| formula | symmetry | functional | lowest q = 0 optical phonon frequency ν_opt (minus sign if imaginary) [1/cm] |
|---|---|---|---|
| CoV3N2 | P63/mmc | SevenNet-0 (machine-learned potential) | -76.40 |
| Pt3CoSr2Si4 | P-4m2 | PET-OMat-S (machine-learned potential) | 66.96 |